Simulation summary

| Compound | Case | Functional | Remark | Aluminum 2p3/2 core-electron binding energy shift (ΔCEBE) from the same level in the substrate [eV] |
|---|---|---|---|---|
| amorphous Al2O3 surface at a coverage of 7.2 OH per nm² | surface Al atom (bonded to 6 O; 3.6 Å below the adsorbate-free surface's top heavy atom) beside reacted F2 (split into 2 × F (on Al)), adsorbed at an areal density of 0.90/nm² | PBEsol ΔSCF on r2SCAN+rVV10 geometries | its lab check passed, but had no case like this; one small patch, and a learned potential made the glass; the surface is metastable, as it has a lower form; other products may be lower | 0.30 |
| bare (110) face of RuAl | surface Al atom (bonded to 6 Ru and 4 Al, and to Ru of the adsorbate; level with the adsorbate-free surface's top heavy atom; one of 2 alike) beside reacted Ru(EtCp)2 (split into C14H17Ru (on Al and Ru) and H (on Ru)), adsorbed at an areal density of 1.00/nm² | PBEsol ΔSCF on r2SCAN+rVV10 geometries | its lab check passed, but had no case like this; other products may be lower | 0.44 |
| bare NiAl(110) | surface Al atom (bonded to 6 Ni and 3 Al, and to Cl of the adsorbate; 0.1 Å above the adsorbate-free surface's top heavy atom) beside intact adsorbed MoOCl4, coverage 1.08 per nm² | RPBE ΔSCF on r2SCAN+rVV10 geometries | its lab check passed, but had no case like this; may be in another magnetic state; at best metastable, as a reacted form is lower | 0.39 |
| bare (10-10) face of AlN | surface Al atom (bonded to 3 N, and to Cl of the adsorbate; level with the adsorbate-free surface's top heavy atom; Al-N 1.78 to 1.90 Å, Al-adsorbate Cl 2.36 Å; one of 2 alike) beside intact adsorbed HfCl4, adsorbed at an areal density of 1.08/nm² | PBEsol ΔSCF on r2SCAN+rVV10 geometries | its lab check passed, but had no case like this | 0.51 |